Simulation summary

Crystal  Space group  Case  Theory  Remark  Result
Ga₂AlPSb₂  I4̄m2, no. 119  with the lattice vectors of Ga₂AlPAs₂  GGA-PBEsol  -  calculated lowest direct bandgap 0.340 eV
Sr₂SiGeO₆  P2₁, no. 4  -  evGW@r2SCAN  -  calculated lowest direct bandgap 7.595 eV
AlGaP₂O₈  Cm, no. 8  -  r2SCAN+D3(BJ)  -  direction-averaged optical dielectric constant 2.867; long-wavelength refractive index n_∞ averaged over polarisation directions 1.693
La2B2O4SeS  Cm  -  SevenNet-0 (machine-learned potential)  -  mean atomic volume 22.3 Å3/atom
SnTiO₃  P2₁/m, no. 11  -  rVV10  doubtful  effective mass of electrons 1.75 m0
ZrAuZnSn  Pmmm  -  DFT-LDA  -  electronic DOS in a window of about ±0.2 eV centered on the Fermi energy 0.362 states/eV per atom; mean Fermi speed 6.163 10⁵ m/s
FrRuCl₆  R3̄, no. 148  -  GGA-PBEsol  not the ground state  average nearest-neighbor distance ⟨d_NN⟩ 2.458 Å; cell parameter a 9.383 Å; unit cell dimension c 8.834 Å; nearest-neighbor distance averaged over Cl atoms 2.293 Å
TiCr3N4  Pm-3m  -  r²SCAN  not the ground state; doubtful  highest zone-center phonon frequency of the computed cell 529.3 1/cm; max. atomic spin moment m_s 2.415 μB
Ag2HgSnS3Se  Cm  -2% uniaxial strain along [010]  HSE  -  calculated bandgap 0.87 eV
MgHgSiGeAs4  I-4  -  GGA-PBEsol  doubtful: the gap is so narrow that the bands may be inverted  effective mass of electrons 0.03 m0
Pd₉CdIn₂  P3̄m1, no. 164  -  MS-B86bl  -  mean atomic volume 15.9 Å3/atom
Ba₃BeN₂O  P4/mmm, no. 123  -  HSE  -  ΔE_f -1.21 eV/atom
LuSb2O4Cl  P4/mmm  -  Hartree-Fock  -  calculated bandgap 7.85 eV
MgAg₂GeS₄  I4̄, no. 82  -  r²SCAN  doubtful  m_h* (harmonic average over directions) 0.839 m0
AlB₂P₂Sb  P3m1, no. 156  -  BEEF-vdW  -  ΔE_f 0.00 eV/atom
Ta2O5  Pmmn  -  optPBE-vdW  without LO-TO splitting  maximum zone-center phonon frequency (no LO-TO splitting) 975 1/cm
AcZn2PAsN3  Cm  -  r²SCAN  -  nearest-neighbor distance averaged over N atoms 1.625 Å; nearest-neighbor distance averaged over As atoms 2.434 Å
YCuZnAl₂  I4mm, no. 107  -  HSE12s  -  softest optical mode frequency at q = 0 (negative if unstable) 115.1 1/cm
BaSrAg₂SbAs  C2/m, no. 12  -  AM05  doubtful: it includes the strain energy of another functional's geometry  ΔE_f -0.76 eV/atom
La2Pb2SO3Cl2  Pm  -  r²SCAN  -  effective mass of electrons 0.75 m0
Be₂SSe  I4̄2d, no. 122  -  GGA-PBEsol  -  static relative permittivity 7.6
GeSi3  P-6m2  -1% biaxial strain in the (0001) plane  HSE  -  calculated bandgap 0.94 eV
Zr₃RhAl₃Ge₂  P6̄2m, no. 189  -  GGA-PBEsol  -  softest optical mode frequency at q = 0 (negative if unstable) 87.59 1/cm; phonon resistivity ρ_ph perpendicular to c at room temperature 135.8 μΩ cm; phonon-limited resistivity along the c axis at room temperature 277.6 μΩ cm; λ_ep 1.258; electronic mean free path at room temperature 1.941 nm
SiO₂ (silicon(IV) oxide)  P6₃22, no. 182  +2.25% shear, axes [112̄0] and [11̄00]  r2SCAN+D4  -  strain energy per atom -0.013 meV per atom; shear stress component 0.612 GPa